Simulation summary

Within r2SCAN, tetragonal Au2ZnSiS4 [No. 121] (at 6 GPa) is found to have a volume of 19 Å³/atom.

InGa3O6 [R3] (-0.75% uniaxial strain along [0001]) was studied in PBEsol, where its lattice constant a equals 5.140 Å, its lattice constant c equals 13.58 Å, its density equals 6.735 g/cm³, its mean distance to the nearest neighbour equals 1.955 Å, its shortest distance from In to its first shell of neighbours equals 2.080 Å and its longest distance from In to its first shell of neighbours equals 2.260 Å.